Computed values

According to DFT-HSE06, interstitial O in a stack of amorphous ZrO2 between TiN(001) electrodes with 5.2 more O per nm² (1.9 Å from the electrode's outer plane at interface 1, 8.6×10¹³ per cm²) (remark: one site in one model; only its sign was checked against measurements) has a shift in electron barrier height (positive if the EWF increases) of 0.06 eV.

At the DFT-r2SCAN level, interstitial N in a stack of amorphous HfO2 sandwiched between TiN(001) electrodes (d = 2.2 Å from the electrode's outermost plane, interface 1, 8.6×10¹³ cm^-2) (remark: one site in one model; the defect moves or rebonds away from this site; includes a wider rearrangement of the stack; only its sign was checked against measurements) shows a shift in electron barrier height (positive if the EWF increases) of 0.66 eV.